Simulation summary

Q: What does PBEsol+SOC give for the point defect H_i× in monoclinic Mg5NiO6 [C2/m] (36-atom cell)?
A: The net spin magnetic moment per cell is 4.994 μ_B, the maximum site-projected spin moment is 1.518 μ_B and the maximum on-site orbital magnetic moment (absolute value) is 0.132 μ_B.

Q: What does r2SCAN give for Cu substituting for Mn (8-fold site) in La3Mn2Sb3O14 [R-3m] (1 in 4) (remark: doubtful: the moment doesn't fit the electron count, so bands are partly filled on this k-mesh)?
A: The net spin magnetic moment per cell is 15.09 μ_B and the maximum site-projected spin moment is 4.233 μ_B.

Task: estimate the r2SCAN result for As substituting for Ni in L12 MnNi3 [Pm-3m] (1 in 24) (remark: doubtful).
Answer: net spin magnetic moment per cell 44.01 μ_B

Task: estimate the TASK result for the point defect V_Bi× in rhombohedral YCd2BiO6 [R3] (40-atom cell).
Answer: net spin magnetic moment per cell 4.997 μ_B and maximum site-projected spin moment 0.762 μ_B